DFT results

With r2SCAN+rVV10, we obtain for intermetallic LaSn2Bi (P4/mmm, tetragonal) a states at the Fermi level per eV per atom of its element (La 5d) of 0.46, a states at the Fermi level per eV per atom of its element (La 4f) of 0.22, a states at the Fermi level per eV per atom of its element (Sn 5s) of 0.066, a states at the Fermi level per eV per atom of its element (Sn 5p) of 0.48, a states at the Fermi level per eV per atom of its element (Bi 6s) of 0.051 and a states at the Fermi level per eV per atom of its element (Bi 6p) of 0.42.
With hybrid DFT (HSE06), we obtain for RbGaBr3 (rubidium gallium bromide) (P2_1/c, monoclinic) a theoretical band gap of 4.3 eV.
With DFT (r2SCAN), we obtain for La7AsN5 (Cmcm, orthorhombic) a resistivity times mean free path along worst axis of 124 ×10⁻¹⁶ Ω m².
With DFT (r2SCAN), we obtain for Co5Si (cobalt silicide) (C2/m, monoclinic) a nearest neighbours (Co–Si) of 2.37 Å and a nearest neighbours (Co–Co) of 2.40 Å.